intermetallic HfZrMo4 (F-43m), on the lattice of HfZrCo4 | HSE06 hybrid DFT | density of states within about 0.2 eV of the Fermi level: 0.402 states/eV per atom
silver antimonide (AgSb3) (P4/mmm) | r2SCAN meta-GGA | density of states within about 0.2 eV of the Fermi level: 0.465 states/eV per atom | mean Fermi velocity: 9.674 10⁵ m/s | Drude plasma energy (mean over directions): 7.981 eV | Drude plasma energy (in the basal plane): 9.010 eV | Drude plasma energy (along c): 5.360 eV | resistivity times mean free path, ρλ (mean over directions): 10.10 10⁻¹⁶ Ω m²
NbF2Cl2 (P2/c), at 4.5 GPa | r²SCAN+rVV10 | density of states within about 0.2 eV of the Fermi level: 0.905 states/eV per atom
intermetallic NbWAl (I4mm), on the lattice of VWAl | AM05 | density of states within about 0.2 eV of the Fermi level: 0.549 states/eV per atom | mean Fermi velocity: 4.089 10⁵ m/s
SrAg2Al2 (I4/mmm) | r²SCAN+rVV10 | density of states within about 0.2 eV of the Fermi level: 0.447 states/eV per atom
intermetallic BaAuSn (P6_3/mmc), -0.75% biaxial strain in the (11-20) plane | HSEsol | density of states within about 0.2 eV of the Fermi level: 0.857 states/eV per atom | energy relative to the unstrained cell: 0.169 meV/atom | mean in-plane stress, positive in tension: -0.180 GPa
Mo2GeSi3 (P4mm) | DFT-LDA | density of states within about 0.2 eV of the Fermi level: 0.097 states/eV per atom
intermetallic CaMgAgY (F-43m) | optB88-vdW | density of states within about 0.2 eV of the Fermi level: 0.722 states/eV per atom | mean Fermi velocity: 3.984 10⁵ m/s
YGa3 (Pm-3m) | DFT-LDA | density of states within about 0.2 eV of the Fermi level: 0.396 states/eV per atom | mean Fermi velocity: 7.574 10⁵ m/s
W3MoC2Si2 (P3m1) | MS0 | density of states within about 0.2 eV of the Fermi level: 0.525 states/eV per atom
barium magnesium silver silicide (BaMgAg2Si) (I-4m2), on the lattice of BaMgAg2Al | N12 | density of states within about 0.2 eV of the Fermi level: 0.468 states/eV per atom
indium mercury bismuth phosphide (InHgBi2P2) (Pm) | HSE06 hybrid DFT | density of states within about 0.2 eV of the Fermi level: 0.332 states/eV per atom | shear modulus (Hill average): 14.58 GPa | Young's modulus (Hill average): 38.75 GPa | Poisson's ratio (Hill average): 0.329 | longitudinal speed of sound in a polycrystal: 2.581 km/s | transverse speed of sound in a polycrystal: 1.304 km/s
intermetallic Ag3Al (Pmm2) | optB88-vdW (remark: doubtful: the k-mesh, or the interpolation on it, may be too coarse) | density of states within about 0.2 eV of the Fermi level: 0.315 states/eV per atom
Rb2HgF5 (P4/mmm) | DFT-LDA | density of states within about 0.2 eV of the Fermi level: 0.581 states/eV per atom
GeSi8C (R3m), at 16 GPa | DFT (PBEsol) | density of states within about 0.2 eV of the Fermi level: 0.122 states/eV per atom
sodium gallium silicide (NaGaSi) (P4/nmm) | DFT (PBEsol) (remark: doubtful) | density of states within about 0.2 eV of the Fermi level: 0.128 states/eV per atom
cadmium lanthanum oxide (CdLa3O) (Pm-3m), +1% uniaxial strain along [110] | DFT (PBEsol) (remark: doubtful) | density of states within about 0.2 eV of the Fermi level: 0.667 states/eV per atom
intermetallic WPt2Ni (I4/mmm) | HSE06 hybrid DFT | density of states within about 0.2 eV of the Fermi level: 0.443 states/eV per atom | mean Fermi velocity: 4.620 10⁵ m/s
TiNb2TaC4 (Pmmm) | r2SCAN meta-GGA | density of states within about 0.2 eV of the Fermi level: 0.336 states/eV per atom
intermetallic TaMo2W3 (P4/mmm) | HSE06 hybrid DFT | density of states within about 0.2 eV of the Fermi level: 0.333 states/eV per atom | shear modulus (Hill average): 131.1 GPa | Young's modulus (Hill average): 342.7 GPa | elastic constant C11: 510.6 GPa | elastic constant C12: 181.9 GPa | elastic constant C13: 195.3 GPa
Ta4CN3 (Cmm2) | r2SCAN meta-GGA | density of states within about 0.2 eV of the Fermi level: 0.410 states/eV per atom
intermetallic MoZn3 (Pm-3m) | r2SCAN meta-GGA | density of states within about 0.2 eV of the Fermi level: 0.214 states/eV per atom | mean Fermi velocity: 5.434 10⁵ m/s
intermetallic Pt3Ni2Cu (P4/mmm) | MS0 | density of states within about 0.2 eV of the Fermi level: 0.640 states/eV per atom | spin polarisation near the Fermi level: -40.64 % | largest spin moment on one atom: 1.094 μB
intermetallic AgCu5 (P-62m) | HSE06 hybrid DFT | density of states within about 0.2 eV of the Fermi level: 0.258 states/eV per atom
lithium indium bismuth sulfide (LiIn2BiS2) (I-4m2) | HSE06 hybrid DFT | density of states within about 0.2 eV of the Fermi level: 0.114 states/eV per atom
tin lead silicide (Sn2Pb3Si3) (Cmm2), +1% biaxial strain in the (001) plane, other dimensions held | TM | density of states within about 0.2 eV of the Fermi level: 0.170 states/eV per atom
calcium monophosphide (C2/m) | HSE06 hybrid DFT | density of states within about 0.2 eV of the Fermi level: 0.039 states/eV per atom
intermetallic Zr2MoPd (P4/mmm), on the lattice of Ta2MoPd | LDA (VWN) | density of states within about 0.2 eV of the Fermi level: 0.590 states/eV per atom | mean Fermi velocity: 3.553 10⁵ m/s
NbIrTiAl (F-43m) | HSE06 hybrid DFT (remark: not the ground state) | density of states within about 0.2 eV of the Fermi level: 0.069 states/eV per atom | spin polarisation near the Fermi level: 65.36 % | largest spin moment on one atom: 1.795 μB
mercury rhodium fluoride (HgRhF6) (R-3) | DFT-LDA | density of states within about 0.2 eV of the Fermi level: 0.780 states/eV per atom | spin polarisation near the Fermi level: -87.77 % | largest spin moment on one atom: 0.507 μB
Cd2Fe3Si (R-3m), +2.4% biaxial strain in the (0001) plane | r2SCAN meta-GGA | density of states within about 0.2 eV of the Fermi level: 0.468 states/eV per atom | spin polarisation near the Fermi level: -39.46 % | largest spin moment on one atom: 2.694 μB | mean in-plane stress, positive in tension: 4.905 GPa
Hf2VS2Se4 (C2), on the lattice of SnHf2S2Se4 | r²SCAN+rVV10 | density of states within about 0.2 eV of the Fermi level: 0.368 states/eV per atom | spin polarisation near the Fermi level: 71.78 % | largest spin moment on one atom: 1.464 μB